Q: What does PBEsol give for cubic intermetallic Ni3Al (Pm-3m) (L12 structure, in shear on (111) along [-1-12], other stresses relaxed)?
A: The distance between the Ni-Al neighbours that the load stretches most (at 0% shear strain) is 2.490 Å, the distance between the Ni-Al neighbours that the load stretches most (at 1.4% shear strain) is 2.498 Å, the distance between the Ni-Al neighbours that the load stretches most (at 3.5% shear strain) is 2.510 Å, the distance between the Ni-Al neighbours that the load stretches most (at 7% shear strain) is 2.534 Å, the distance between the Ni-Al neighbours that the load stretches most (at 10.5% shear strain) is 2.563 Å and the distance between the Ni-Al neighbours that the load stretches most (at 14% shear strain) is 2.598 Å.